An ordered alloy with Pd on 1 of 16 W sites in W in Im-3m (neutral W15Pd cell of symmetry Pm-3m, in tension along [100], other stresses relaxed) was studied in r2SCAN meta-GGA, where its energy relative to the unstrained structure at 1% tensile strain equals 1.7 meV atom⁻¹, its energy relative to the unstrained structure at 2.5% tensile strain equals 10.4 meV atom⁻¹, its energy relative to the unstrained structure at 5% tensile strain equals 38.7 meV atom⁻¹, its energy relative to the unstrained structure at 7.5% tensile strain equals 80.4 meV atom⁻¹, its energy relative to the unstrained structure at 10% tensile strain equals 130.7 meV atom⁻¹ and its energy relative to the unstrained structure at 12.5% tensile strain equals 184.6 meV atom⁻¹.